First-principles data

1. amorphous gallium-zinc oxide (1:2 Ga:Zn), 24 Ga atoms, pristine structure from quench run 7: r2SCAN with semicore states (remark: such values missed their lab check; a learned potential made the glass) mean size of the quadrupole coupling C_Q of ⁷¹Ga (over all) 15.8 MHz, mean size of the quadrupole coupling C_Q of ⁷¹Ga (over the 23 bonded to 4 O) 15.4 MHz
2. amorphous In-Ga-Zn oxide (In:Ga:Zn = 1:1:2), 18 Ga atoms, defect-free, quenched sample 8: r2SCAN with semicore states (remark: such values missed their lab check; a learned potential made the glass) mean size of the quadrupole coupling C_Q of ⁷¹Ga (over all) 14.9 MHz, mean size of the quadrupole coupling C_Q of ⁷¹Ga (over the 16 bonded to 4 O) 15.4 MHz